Computed values

DFT (LDA) predicts that Hf2ZrSnO8 (space group Pmmm) (remark: doubtful: it includes the strain energy of another functional's geometry) has an alloy formation enthalpy from the Pmmm parent compounds HfSnO4 and HfZrO4 of 2.660 meV/atom.
MACE-MPA-0 (machine-learned potential) gives MgZnO2 (space group Cmmm) an alloy formation enthalpy from the P42/mnm parent compounds ZnO and MgO of -2.062 meV/atom.
PBE+D3(BJ) predicts that ordered In0.5Ga0.5Se (space group R3m) has a lowest optical-branch frequency at the BZ center (negative for an imaginary mode) of 45.11 cm⁻¹.
DFT (LDA) gives Mg4SiGe3N8 (space group P1) a ρ of 4.208 g/cc, a mean nearest-neighbour (NN) spacing of 1.865 angstrom, a lattice parameter a of 5.089 angstrom, a length of lattice vector b of 5.405 angstrom, a unit-cell parameter c of 6.531 angstrom and an average distance from Ge to its 4 nearest neighbors of 1.852 angstrom.
SevenNet-l3i5 (machine-learned potential) predicts that LuYO3 (space group P2/m) has a modulus of rigidity (Hill average) of 39.98 GPa, an aggregate Young's modulus Y (VRH) of 109.9 GPa, a highest zone-center phonon frequency of the computed cell of 588.1 cm⁻¹, a polycrystalline Poisson's ratio ν (Hill average) of 0.374, an aggregate compressional wave velocity V_P of 5.058 km s⁻¹ and a transverse elastic wave velocity in the polycrystal of 2.269 km s⁻¹.
HSE03 gives a neutral missing As atom (V_{As}) in CuAu-I In0.5Al0.5As (32 atoms per supercell) (remark: doubtful: the step to a band edge, which was taken from another method's bands, may not hold here) a calculated highest occupied to lowest unoccupied eigenvalue gap of 0.000 eV.
DFT (PBEsol) predicts that ordered Si0.5Sn0.375Ge0.125 (space group Pm) has an incompressibility of 59 GPa.
DFT (LDA) gives a 2D sheet of ordered WSe0.5Te1.5 (space group C2/m) (2 ML) an E_vac − E_VBM of 4.8 eV.